DFT results

AsBiGaIn (P3m1), +2% biaxial strain in the (11-20) plane by DFT-LDA → strain perpendicular to the (11-20) plane -1.376 %